Simulation summary

At the r2SCAN+rVV10 with HSE06 band edges level, Mn on La's site in La4N2Se3 (C2/c) (site 8f at 0.16 0.42 0.57) (remark: further charges may be stable) shows a PL band width W(300 K) for electron capture by the 0 state of 0.50 eV.